Cu [Fm-3m, No. 225], freestanding 0.72-nm-thick (100)-oriented thin film, 4 atomic planes, ordered array of 7.8 F adatoms per nm² on the upper surface; r2SCAN (remark: not checked against measurements); E_ads per F atom (vs. ½ F2, negative = exothermic, ZPE excluded): -3.25 eV
Al3Sc intermetallic [Pm-3m, No. 221], freestanding 1.89-nm-thick (111)-oriented thin film, 8 atomic planes, ordered array of 3.5 F adatoms per nm² on the upper surface; r2SCAN (remark: not checked against measurements); E_ads per F atom (vs. ½ F2, negative = exothermic, ZPE excluded): -4.64 eV